BLYP predicts that trigonal La$_9$Ni$_2$Sn$_3$ in No. 164 has a calculated band gap of 0.00 eV.

BEEF-vdW gives monoclinic Ba$_2$Re$_2$Rh$_2$As$_3$P in No. 5 (at 4.5 GPa) a calculated band gap of 0.00 eV.

DFT-HSE06 gives tetragonal Zr$_4$PtIn$_2$Ga in No. 139 a calculated band gap of 0.00 eV.

HISS predicts that orthorhombic Fe$_2$PdAl$_2$B$_2$ in No. 65 (-1.6% biaxial strain in the (001) plane) has a calculated band gap of 0.00 eV.

DFT (LDA) gives orthorhombic C$_{10}$H$_4$F$_2$O$_2$S in No. 62 (at 6 GPa) a calculated band gap of 2.60 eV.

DFT-HSE06 gives ZrMoSe2Te2 in P-3m1 a calculated band gap of 0.00 eV.

PBEsol+DMFT gives rhombohedral MnTiBr$_6$ in No. 148 a calculated band gap of 1.81 eV.

CAM-B3LYP predicts that beta-lead(II) oxide (+0.8% uniaxial strain along [001]) has a calculated band gap of 5.88 eV. As measured, unstrained PbO (massicot (β), Pbcm) has a band gap of 2.8 eV (approximate value).

HSE12 gives rhombohedral PtN$_2$O$_2$ in No. 166 a calculated band gap of 3.80 eV.

WC gives alpha-calcium fluoride (-0.5% uniaxial strain along [111]) a calculated band gap of 7.19 eV. Measurements on unstrained CaF2 (Fm-3m) find a band gap of 12.6 eV.

DFT-r2SCAN predicts that tetragonal BaPbTa$_2$Se$_6$ in No. 123 has a calculated band gap of 0.00 eV.

DSH gives trigonal NaCuCdS$_2$ in No. 156 (at 6 GPa) a calculated band gap of 2.22 eV.

MVS predicts that hexagonal RbPbP in No. 186 has a calculated band gap of 1.11 eV.

DFT-HSE06 gives Ta3NbO10 in Cm (-0.8% biaxial strain in the (001) plane) a calculated band gap of 3.55 eV.

PBEsol+D3(BJ) predicts that tetragonal germanium disulfide in No. 122 (+2% biaxial strain in the (100) plane) has a calculated band gap of 2.05 eV. Experiment gives unstrained GeS2 (phase not stated) a band gap of 3.4 eV.

optB88-vdW gives orthorhombic Sn$_4$S$_3$Te in No. 38 (+1.6% biaxial strain in the (100) plane) a calculated band gap of 0.00 eV.